Calculated properties

r2SCAN run on HfNbO4 in P-42_1m, no. 113 finished: lattice parameter along the a axis = 4.810 Å, c-axis length = 6.304 Å